Relaxed structures from a DFT study of a Ga dangling bond (backed by two As and one O) near the interface of Al2O3 on cation-terminated In0.5Ga0.5As(001)

They can include metastable forms and reference structures, such as a clean host or a free molecule. Learned potentials proposed many of the starting structures, and made any amorphous part.

A reaction's end (Al58As48Ga28H3In28O98S, net moment 1 μB), relaxed in r2SCAN:
264
Lattice="11.849 0 0 0 11.7451 0 0.4268 0.5867 31.418" pbc="T T T"
In 6.658 5.603 0.009
In 0.391 0.125 0.086
Ga 9.131 3.116 0.117
O 7.875 10.641 0.144
In 11.352 6.656 0.327
In 6.064 0.133 0.435
Ga 2.503 3.511 0.699
Ga 2.896 9.227 0.886
Ga 8.922 9.303 0.919
As 4.255 5.004 1.609
As 7.615 1.853 1.668
As 10.199 4.751 1.704
As 7.446 7.57 1.821
As 1.473 7.564 1.856
As 10.5 10.825 1.923
As 1.496 1.676 1.958
As 4.408 10.677 2.044
In 5.851 3.392 3.006
Ga 8.957 0.425 3.248
In 11.774 3.295 3.26
Ga 2.946 6.17 3.311
Ga 8.813 6.158 3.272
Ga 2.977 0.396 3.432
In 5.955 9.043 3.376
In 11.884 9.187 3.371
As 4.431 1.893 4.705
As 1.588 4.696 4.748
As 7.463 4.676 4.7
As 10.25 7.632 4.716
As 7.595 10.62 4.694
As 10.222 1.863 4.794
As 4.271 7.659 4.797
As 1.659 10.6 4.841
In 5.983 0.341 6.155
In 11.857 0.359 6.205
Ga 3.005 3.268 6.19
Ga 8.842 3.282 6.225
In 5.931 6.184 6.19
In 11.861 6.199 6.203
Ga 8.917 9.133 6.171
Ga 2.991 9.138 6.29
As 7.545 7.671 7.643
As 1.645 1.803 7.663
As 7.539 1.782 7.699
As 4.353 4.72 7.675
As 10.256 4.728 7.665
As 1.613 7.653 7.698
As 4.392 10.627 7.671
As 10.277 10.591 7.653
Ga 3.007 0.328 9.119
Ga 8.93 0.306 9.124
In 5.952 3.265 9.149
In 11.876 3.259 9.121
Ga 2.997 6.181 9.122
Ga 8.917 6.208 9.108
In 5.963 9.133 9.132
In 11.859 9.131 9.138
As 4.366 1.783 10.602
As 10.309 1.76 10.598
As 1.623 4.742 10.586
As 7.578 4.744 10.591
As 4.384 7.618 10.587
As 10.294 7.628 10.605
As 1.627 10.601 10.575
As 7.582 10.576 10.599
In 6.021 0.346 12.044
Ga 2.993 3.271 12.013
Ga 8.961 3.272 12.024
Ga 2.975 9.082 11.979
In 11.902 0.299 12.092
In 6.009 6.197 12.097
In 11.905 6.187 12.102
Ga 8.928 9.082 12.05
As 4.375 10.536 13.364
As 7.613 1.848 13.504
As 1.633 1.854 13.499
As 4.386 4.692 13.498
As 10.291 10.519 13.516
As 10.339 4.673 13.562
As 7.633 7.624 13.599
As 1.647 7.682 13.561
Ga 3.059 0.303 14.745
Ga 8.98 0.334 14.898
Ga 3.036 6.158 14.936
In 5.97 9.178 14.902
In 5.951 3.231 15.006
In 11.921 3.254 15.113
Ga 9.003 6.095 15.071
In 11.792 9.025 15.071
As 1.609 10.721 16.207
As 4.504 1.486 16.32
As 7.467 10.785 16.312
As 4.496 7.588 16.378
As 10.376 1.609 16.5
As 7.636 4.563 16.527
As 1.77 4.737 16.491
As 10.382 7.456 16.686
Ga 2.907 9.078 17.401
Ga 8.772 9.133 17.493
Ga 3.085 2.93 17.602
In 6.422 6.475 17.778
In 0.439 0.501 18.008
Ga 8.896 2.857 17.992
O 1.55 8.015 18.156
In 6.113 0.413 18.262
In 0.499 6.209 18.302
O 7.393 8.184 18.385
O 1.651 2.131 18.568
O 7.901 1.502 18.905
O 4.364 3.341 18.919
H 9.654 3.751 19.011
O 2.844 10.036 19.09
O 8.787 10.171 19.127
O 3.418 6.035 19.5
O 4.37 0.705 19.579
Al 1.399 8.997 19.592
O 5.761 10.252 19.685
O 0.784 4.63 19.754
Al 4.626 4.847 19.76
O 6.112 5.843 19.776
Al 7.256 9.311 19.759
O 11.544 9.329 19.839
O 11.724 11.751 19.947
Al 1.2 2.961 20.052
Al 10.246 10.635 20.118
Al 4.084 10.791 20.136
Al 4.42 2.257 20.538
O 11.848 6.958 20.473
Al 8.092 1.465 20.716
O 11.523 2.493 20.805
O 6.337 2.193 20.864
Al 3.161 6.824 20.983
O 2.321 8.328 20.953
O 9.65 0.482 21.105
O 2.65 2.934 21.071
Al 0.536 5.512 21.239
O 7.257 8.21 21.189
O 4.819 4.022 21.343
Al 6.257 6.716 21.344
Al 11.067 8.338 21.338
O 9.651 9.543 21.42
O 8.637 3.088 21.474
Al 11.491 0.835 21.618
O 3.257 10.616 21.807
Al 10.364 3.278 21.93
Al 6.776 3.684 21.86
O 7.415 11.913 21.878
O 2.199 5.665 21.99
O 4.613 6.939 21.983
O 4.365 1.217 22.135
O 11.045 4.897 22.224
O 7.006 5.427 22.316
O 1.316 0.913 22.371
Al 3.134 4.071 22.416
Al 6.055 1.1 22.536
O 9.965 7.378 22.475
Al 8.555 8.535 22.481
O 0.396 9.04 22.526
Al 2.213 9.247 22.481
Al 9.044 11.464 22.783
Al 2.949 12.12 22.785
O 10.927 11.429 23.034
O 11.083 2.303 23.237
O 6.594 2.701 23.314
Al 10.376 6.011 23.482
O 1.676 3.73 23.605
O 2.926 8.084 23.648
O 4.22 4.745 23.666
O 8.598 9.938 23.663
Al 1.107 2.043 23.776
Al 3.845 6.545 23.773
O 7.662 7.64 23.814
Al 11.86 10.204 23.826
O 8.9 1.145 23.924
Al 7.413 5.926 23.99
O 1.835 10.307 24.09
O 9.05 5.11 24.192
O 6.221 0.459 24.289
O 2.872 1.274 24.335
Al 7.392 1.769 24.549
O 11.836 6.319 24.459
Al 1.265 5.061 24.756
O 5.287 6.762 24.76
Al 10.392 1.634 24.874
Al 8.231 8.888 25.075
Al 2.446 8.961 25.117
O 12.175 1.414 25.221
Al 5.101 4.728 25.214
O 6.878 4.784 25.225
O 11.077 9.51 25.241
O 2.712 5.891 25.28
O 6.391 9.494 25.326
O 9.538 7.504 25.533
Al 8.623 4.098 25.682
Al 11.471 7.728 25.715
Al 6.142 11.188 25.715
Al 3.768 1.441 25.847
O 10.318 3.317 25.77
O 4.696 3.031 25.934
Al 5.419 8.136 25.875
O 7.882 2.485 26.034
O 1.301 8.275 26.24
O 3.77 8.739 26.239
O 9.822 12.19 26.231
O 1.13 4.246 26.341
O 4.647 11.749 26.461
O 8.632 9.643 26.668
Al 10.335 10.465 26.692
Al 0.824 1.014 26.834
O 4.615 5.352 26.936
O 2.494 1.467 27.125
Al 11.486 3.629 27.099
Al 2.7 5.06 27.056
O 11.205 6.547 27.081
Al 9.443 6.632 27.062
O 6.581 7.506 27.097
O 12.166 11.14 27.061
O 7.045 11.918 27.086
O 8.81 5.011 27.211
Al 8.518 1.194 27.305
Al 5.005 3.661 27.648
Al 2.638 8.069 27.628
O 11.62 2.029 27.85
O 1.973 6.399 28.017
Al 7.637 8.832 28.004
O 3.296 3.711 28.233
Al 5.662 6.343 28.172
O 10.834 9.446 28.224
Al 5.532 11.72 28.245
O 5.295 2 28.29
O 4.191 7.543 28.448
O 8.884 7.461 28.445
O 5.953 9.796 28.392
O 8.906 2.59 28.457
O 6.378 4.582 28.473
Al 12.151 6.187 28.502
Al 12.235 10.401 28.634
Al 8.156 4.168 28.672
O 11.81 4.461 28.703
O 2.002 9.532 28.709
Al 3.116 1.923 28.803
O 9.282 11.993 28.777
O 3.822 11.912 29.079
Al 10.573 1.407 29.191
H 5.728 2.018 29.158
Al 9.974 8.478 29.469
Al 5.194 8.579 29.457
O 8.377 9.503 29.491
O 6.256 7.178 29.73
O 11.454 7.2 29.704
O 11.755 11.753 29.717
Al 3.057 10.524 29.765
Al 8.136 11.176 29.82
O 6.572 12.031 29.765
O 1.729 2.096 29.904
Al 0.667 3.504 30.063
O 8.567 4.686 30.305
O 10.933 2.626 30.579
O 4.198 9.429 30.602
H 5.438 3.646 30.652
S 4.574 2.692 31.058
O 1.487 4.647 31.098
O 10.369 8.822 31.196
O 2.185 10.884 31.237

A reaction's end (Al58As48Ga28H3In28O98S, net moment 1 μB), relaxed in r2SCAN:
264
Lattice="11.849 0 0 0 11.7451 0 0.4268 0.5867 31.418" pbc="T T T"
In 0.437 0.114 0.027
Ga 9.106 3.104 0.126
O 7.885 10.66 0.123
In 11.419 6.599 0.277
In 6.024 0.219 0.355
Ga 2.297 3.469 0.476
Ga 9.019 9.37 0.832
Ga 2.925 9.2 0.87
H 3.113 4.696 1.072
As 7.679 1.777 1.674
As 10.247 4.726 1.689
As 1.581 7.47 1.827
As 7.643 7.566 1.801
As 1.532 1.644 1.907
As 4.911 5.228 1.858
As 10.599 10.808 1.913
As 4.453 10.671 1.988
In 6.072 3.291 3.141
Ga 9.061 0.386 3.244
In 11.844 3.257 3.23
Ga 8.932 6.105 3.301
Ga 3.135 6.221 3.325
In 6.017 9.032 3.288
In 0.135 9.129 3.329
Ga 3.038 0.383 3.383
As 4.495 1.848 4.705
As 1.728 4.669 4.659
As 10.35 7.61 4.713
As 7.676 10.572 4.651
As 10.301 1.849 4.798
As 7.608 4.664 4.788
As 4.4 7.699 4.829
As 1.728 10.587 4.809
In 6.067 0.298 6.138
In 0.085 0.335 6.195
Ga 3.084 3.251 6.178
In 0.146 6.166 6.159
In 6.025 6.174 6.214
Ga 8.998 9.109 6.162
Ga 8.976 3.271 6.282
Ga 3.068 9.166 6.293
As 10.342 10.58 7.644
As 1.714 1.791 7.652
As 7.614 1.759 7.688
As 4.419 4.709 7.668
As 10.391 4.728 7.68
As 1.695 7.649 7.679
As 7.63 7.668 7.655
As 4.471 10.628 7.685
Ga 3.073 0.33 9.125
Ga 8.99 0.289 9.129
In 6.017 3.243 9.14
In 11.965 3.238 9.147
Ga 3.063 6.174 9.121
Ga 9.008 6.2 9.109
In 6.03 9.119 9.145
In 11.922 9.111 9.127
As 4.422 1.785 10.609
As 10.362 1.751 10.599
As 1.69 4.744 10.598
As 7.64 4.736 10.571
As 4.438 7.611 10.591
As 10.356 7.627 10.614
As 1.679 10.596 10.564
As 7.635 10.574 10.607
Ga 3.047 3.271 12.03
Ga 9.005 3.265 12.025
Ga 3.017 9.078 11.981
In 6.064 0.339 12.056
In 11.949 0.284 12.096
In 6.062 6.18 12.093
In 11.954 6.177 12.116
Ga 8.974 9.077 12.06
As 4.407 10.536 13.371
As 1.666 1.855 13.501
As 7.646 1.852 13.508
As 4.43 4.695 13.511
As 10.327 10.519 13.523
As 10.37 4.671 13.567
As 7.663 7.622 13.6
As 1.681 7.687 13.568
Ga 3.083 0.301 14.754
Ga 9.002 0.329 14.905
Ga 3.064 6.16 14.946
In 5.992 9.17 14.913
In 5.981 3.227 15.026
In 11.94 3.244 15.124
Ga 9.027 6.096 15.079
In 11.816 9.023 15.087
As 1.621 10.732 16.217
As 4.508 1.496 16.333
As 7.47 10.798 16.315
As 4.504 7.594 16.395
As 10.381 1.607 16.512
As 7.659 4.57 16.539
As 1.778 4.745 16.492
As 10.387 7.465 16.695
Ga 2.904 9.083 17.419
Ga 8.766 9.144 17.504
Ga 3.072 2.934 17.615
In 6.427 6.472 17.795
In 0.433 0.497 18.032
Ga 8.892 2.848 18.012
O 1.53 8.031 18.157
In 6.091 0.419 18.284
In 0.499 6.214 18.31
O 7.385 8.194 18.389
O 1.627 2.146 18.571
O 7.873 1.512 18.918
O 4.344 3.352 18.928
H 9.654 3.738 19.028
O 2.817 10.048 19.099
O 8.76 10.19 19.131
O 3.376 6.041 19.504
O 4.336 0.718 19.588
Al 1.362 9.011 19.596
O 5.734 10.271 19.676
O 0.742 4.641 19.757
Al 4.59 4.859 19.772
O 6.077 5.856 19.783
Al 7.231 9.324 19.762
O 11.506 9.347 19.836
O 11.689 11.771 19.966
Al 1.164 2.972 20.058
Al 10.212 10.659 20.133
Al 4.053 10.807 20.15
O 11.806 6.973 20.471
Al 4.389 2.266 20.557
Al 8.045 1.48 20.736
O 11.484 2.513 20.806
O 6.297 2.203 20.878
Al 3.117 6.834 20.989
O 2.279 8.339 20.955
O 9.607 0.501 21.118
O 2.616 2.945 21.073
Al 0.483 5.525 21.245
O 7.217 8.225 21.189
Al 11.024 8.352 21.339
O 4.78 4.032 21.353
Al 6.219 6.73 21.355
O 9.611 9.562 21.425
O 8.59 3.103 21.486
Al 11.446 0.864 21.646
O 3.218 10.628 21.812
Al 10.317 3.292 21.931
Al 6.728 3.692 21.887
O 7.368 11.917 21.886
O 2.147 5.677 21.987
O 4.572 6.952 21.98
O 4.324 1.219 22.151
O 10.987 4.912 22.227
O 6.953 5.44 22.335
O 1.274 0.927 22.384
Al 3.085 4.087 22.421
O 9.917 7.395 22.469
Al 8.512 8.555 22.491
O 0.354 9.058 22.525
Al 2.173 9.261 22.482
Al 6.01 1.092 22.568
Al 8.996 11.478 22.795
Al 2.904 12.127 22.809
O 10.878 11.445 23.051
O 11.033 2.301 23.226
O 6.543 2.695 23.335
Al 10.308 6.028 23.484
O 1.621 3.748 23.594
O 2.893 8.102 23.644
O 4.173 4.766 23.664
O 8.554 9.956 23.673
Al 1.076 2.055 23.797
Al 3.813 6.564 23.785
O 7.613 7.669 23.813
Al 11.817 10.217 23.83
O 8.839 1.161 23.929
Al 7.323 5.963 24.016
O 1.796 10.322 24.089
O 8.981 5.151 24.216
O 6.178 12.188 24.32
O 2.813 1.293 24.351
O 11.775 6.348 24.445
Al 7.33 1.764 24.583
Al 1.209 5.094 24.732
O 5.272 6.78 24.747
Al 10.329 1.641 24.867
Al 8.176 8.912 25.09
Al 2.411 8.974 25.116
O 12.108 1.448 25.235
Al 5.046 4.698 25.216
O 6.819 4.782 25.229
O 11.021 9.529 25.239
O 2.655 5.92 25.264
O 6.351 9.501 25.366
O 9.468 7.532 25.548
O 10.235 3.321 25.749
Al 8.544 4.116 25.689
Al 11.412 7.753 25.711
Al 6.064 11.19 25.776
Al 3.709 1.459 25.883
O 4.618 3.049 25.9
Al 5.393 8.128 25.903
O 7.819 2.501 26.058
O 1.252 8.293 26.226
O 3.731 8.724 26.241
O 9.755 12.213 26.239
O 1.056 4.269 26.304
O 4.554 11.742 26.463
O 8.587 9.664 26.693
Al 10.278 10.483 26.697
Al 0.76 1.026 26.843
O 4.557 5.345 26.913
Al 11.418 3.625 27.044
Al 2.639 5.073 27.035
O 2.409 1.482 27.126
Al 9.377 6.63 27.06
O 11.14 6.566 27.059
O 6.566 7.448 27.095
O 12.101 11.153 27.059
O 6.944 11.992 27.123
O 8.74 5.007 27.241
Al 8.443 1.22 27.324
Al 2.594 8.059 27.613
Al 4.89 3.622 27.669
O 11.552 2.043 27.868
O 1.909 6.411 27.996
Al 7.613 8.82 28.03
Al 5.603 6.3 28.143
O 3.16 3.786 28.232
O 10.808 9.429 28.205
O 4.943 2.007 28.287
Al 5.424 12.014 28.285
O 4.158 7.519 28.436
O 6.023 9.695 28.421
O 8.814 2.6 28.523
O 6.291 4.564 28.478
Al 12.092 6.169 28.46
O 8.851 7.435 28.478
O 11.677 4.463 28.628
Al 12.199 10.392 28.618
Al 8.048 4.173 28.703
O 1.946 9.496 28.704
Al 3.132 1.925 28.772
O 9.215 11.976 28.758
O 3.727 11.862 29.111
Al 10.495 1.378 29.189
Al 5.18 8.547 29.436
Al 9.982 8.463 29.462
O 8.4 9.467 29.537
O 11.406 7.156 29.687
O 11.71 11.746 29.71
O 6.191 7.1 29.752
Al 3.019 10.458 29.761
Al 8.068 11.138 29.801
O 6.521 12.003 29.77
O 1.71 2.11 29.897
Al 0.549 3.456 29.925
O 8.385 4.736 30.409
O 10.844 2.618 30.546
H 5.393 3.658 30.459
O 4.174 9.37 30.591
O 1.249 4.651 30.974
S 4.611 2.803 31.144
O 10.465 8.838 31.171
O 2.147 10.801 31.248
In 7.238 6.379 31.365

A reaction's end (Al58As48Ga28H3In28O98S, net moment 1 μB), relaxed in r2SCAN:
264
Lattice="11.849 0 0 0 11.7451 0 0.4268 0.5867 31.418" pbc="T T T"
In 0.488 0.132 0.033
In 6.626 5.682 0.002
Ga 9.147 3.118 0.091
O 7.86 10.62 0.143
In 11.413 6.648 0.296
In 6.045 0.191 0.375
Ga 2.605 3.458 0.598
Ga 8.969 9.319 0.848
Ga 2.935 9.195 0.871
As 7.717 1.798 1.614
As 4.386 4.928 1.562
As 10.261 4.728 1.667
As 1.54 7.51 1.842
As 7.55 7.491 1.78
As 1.594 1.658 1.935
As 10.572 10.797 1.884
As 4.447 10.659 2.011
H 4.85 1.726 2.524
In 5.898 3.247 2.962
Ga 9.039 0.385 3.212
In 11.836 3.247 3.21
Ga 8.87 6.055 3.264
Ga 3.07 6.167 3.266
In 5.983 8.989 3.292
In 0.065 9.125 3.337
Ga 3.016 0.341 3.44
As 7.645 10.557 4.621
As 7.471 4.586 4.676
As 1.67 4.668 4.674
As 10.276 7.574 4.69
As 4.41 1.822 4.832
As 10.279 1.831 4.768
As 4.341 7.635 4.784
As 1.671 10.542 4.827
Ga 8.945 9.085 6.143
In 6.052 0.241 6.154
In 11.883 0.312 6.195
Ga 8.885 3.229 6.207
Ga 2.984 3.265 6.241
In 5.97 6.125 6.174
In 11.922 6.151 6.153
Ga 3.015 9.1 6.275
As 10.297 4.693 7.63
As 7.572 7.63 7.621
As 10.293 10.549 7.634
As 7.577 1.734 7.68
As 1.641 1.764 7.677
As 4.377 4.7 7.683
As 1.641 7.611 7.678
As 4.415 10.578 7.667
Ga 3.033 0.297 9.116
Ga 8.954 0.264 9.123
In 5.979 3.219 9.134
In 11.877 3.228 9.135
Ga 3.018 6.158 9.129
Ga 8.955 6.175 9.085
In 5.987 9.082 9.129
In 11.881 9.093 9.12
As 10.316 1.725 10.603
As 4.387 1.755 10.595
As 1.637 4.715 10.581
As 7.602 4.714 10.564
As 4.4 7.59 10.594
As 10.316 7.597 10.594
As 7.596 10.542 10.59
As 1.643 10.57 10.56
In 6.037 0.316 12.045
Ga 3.01 3.248 12.011
Ga 8.969 3.249 12.024
Ga 2.988 9.062 11.982
Ga 8.946 9.054 12.044
In 11.922 0.269 12.091
In 6.033 6.16 12.091
In 11.921 6.161 12.106
As 4.383 10.519 13.366
As 1.644 1.837 13.495
As 7.618 1.83 13.502
As 4.399 4.67 13.495
As 10.302 10.496 13.509
As 10.346 4.653 13.56
As 7.643 7.602 13.59
As 1.655 7.666 13.56
Ga 3.068 0.291 14.75
Ga 8.988 0.314 14.895
Ga 3.047 6.143 14.937
In 5.981 9.16 14.903
In 5.958 3.213 15.018
In 11.928 3.236 15.118
Ga 9.011 6.082 15.074
In 11.8 9.011 15.079
As 1.61 10.718 16.208
As 4.501 1.477 16.33
As 7.464 10.782 16.308
As 4.5 7.578 16.38
As 10.376 1.592 16.5
As 7.641 4.557 16.53
As 1.772 4.73 16.49
As 10.381 7.449 16.689
Ga 2.911 9.076 17.403
Ga 8.771 9.135 17.497
Ga 3.082 2.926 17.616
In 6.427 6.471 17.789
In 0.44 0.496 18.022
Ga 8.893 2.841 17.998
O 1.542 8.023 18.148
In 6.105 0.41 18.282
In 0.506 6.21 18.309
O 7.39 8.189 18.386
O 1.639 2.137 18.573
O 7.885 1.504 18.914
O 4.361 3.347 18.922
H 9.661 3.736 19.006
O 2.84 10.043 19.084
O 8.777 10.185 19.12
O 3.403 6.038 19.495
O 4.357 0.716 19.585
Al 1.385 9.008 19.585
O 5.756 10.269 19.675
O 0.764 4.634 19.754
Al 4.613 4.853 19.767
O 6.101 5.849 19.779
Al 7.251 9.319 19.761
O 11.531 9.345 19.827
O 11.708 11.768 19.956
Al 1.186 2.966 20.062
Al 10.231 10.653 20.125
Al 4.071 10.804 20.142
O 11.827 6.967 20.46
Al 4.414 2.262 20.559
Al 8.068 1.479 20.733
O 11.507 2.509 20.811
O 6.322 2.205 20.878
O 2.302 8.336 20.943
Al 3.142 6.832 20.98
O 9.629 0.497 21.11
O 2.641 2.943 21.072
Al 0.508 5.522 21.239
O 7.241 8.222 21.189
O 4.805 4.03 21.348
Al 6.243 6.726 21.349
Al 11.05 8.349 21.33
O 9.634 9.547 21.407
O 8.618 3.102 21.483
Al 11.474 0.855 21.636
O 3.238 10.628 21.799
Al 10.344 3.291 21.939
Al 6.757 3.693 21.884
O 7.398 11.925 21.894
O 2.172 5.676 21.977
O 4.596 6.954 21.97
O 4.353 1.213 22.152
O 11.016 4.913 22.225
O 6.983 5.442 22.332
O 1.3 0.93 22.38
Al 3.111 4.089 22.419
O 9.949 7.394 22.468
Al 8.543 8.554 22.486
O 0.38 9.056 22.516
Al 2.197 9.26 22.47
Al 6.039 1.098 22.576
Al 9.025 11.492 22.801
Al 2.928 12.122 22.809
O 10.908 11.442 23.031
O 11.061 2.316 23.243
O 6.576 2.703 23.336
Al 10.344 6.029 23.485
O 1.654 3.75 23.597
O 2.92 8.106 23.633
O 4.204 4.776 23.653
O 8.592 9.959 23.664
Al 1.104 2.057 23.795
Al 3.841 6.57 23.779
O 7.655 7.669 23.815
Al 11.846 10.219 23.819
O 8.881 1.169 23.943
Al 7.361 5.964 24.013
O 1.825 10.328 24.074
O 9.018 5.15 24.218
O 6.222 0.454 24.323
O 2.845 1.291 24.35
O 11.81 6.35 24.447
Al 7.37 1.779 24.588
Al 1.242 5.096 24.736
O 5.304 6.789 24.736
Al 10.365 1.668 24.892
Al 8.219 8.918 25.085
Al 2.442 8.982 25.104
O 12.143 1.444 25.232
Al 5.08 4.708 25.204
O 6.854 4.791 25.23
O 11.059 9.537 25.235
O 2.689 5.928 25.256
O 6.396 9.507 25.359
O 9.514 7.537 25.547
Al 8.587 4.129 25.703
Al 11.448 7.754 25.71
O 10.287 3.349 25.786
Al 6.117 11.196 25.773
Al 3.754 1.457 25.88
O 4.649 3.06 25.877
Al 5.429 8.139 25.89
O 7.866 2.513 26.063
O 1.285 8.301 26.219
O 3.766 8.736 26.224
O 1.097 4.283 26.316
O 9.794 12.227 26.259
O 4.601 11.735 26.45
O 8.63 9.675 26.683
Al 10.323 10.494 26.692
Al 0.8 1.036 26.84
O 4.591 5.354 26.901
Al 2.678 5.083 27.034
O 2.453 1.481 27.122
Al 11.476 3.651 27.093
Al 9.413 6.643 27.062
O 11.178 6.556 27.066
O 6.598 7.463 27.089
O 12.141 11.162 27.058
O 7.001 11.994 27.125
Al 8.492 1.243 27.347
O 8.761 5.03 27.252
Al 4.925 3.624 27.646
Al 2.635 8.077 27.602
O 11.595 2.053 27.861
O 1.958 6.431 27.989
Al 7.646 8.841 28.02
Al 5.63 6.313 28.132
O 4.989 1.995 28.227
O 3.204 3.788 28.225
O 10.846 9.444 28.21
Al 5.471 11.999 28.275
O 4.194 7.538 28.422
O 6.048 9.714 28.415
O 8.857 2.641 28.53
O 6.307 4.571 28.479
Al 12.147 6.2 28.466
O 8.884 7.458 28.468
Al 0.391 10.406 28.618
Al 8.065 4.196 28.711
O 11.818 4.48 28.697
O 1.985 9.505 28.699
Al 3.185 1.919 28.766
O 9.266 12.028 28.804
O 3.778 11.855 29.099
Al 10.581 1.41 29.21
Al 5.213 8.558 29.431
Al 10.001 8.479 29.457
O 8.437 9.5 29.513
O 6.219 7.107 29.742
O 11.456 7.183 29.693
O 11.762 11.756 29.718
Al 3.059 10.462 29.758
Al 8.106 11.165 29.807
O 6.557 12.02 29.769
O 1.763 2.092 29.893
Al 0.719 3.514 30.021
H 5.443 3.53 30.38
O 8.367 4.741 30.425
O 10.95 2.668 30.561
O 4.202 9.366 30.598
S 4.612 2.66 30.983
O 1.546 4.632 31.091
O 10.438 8.821 31.183
O 2.18 10.809 31.241
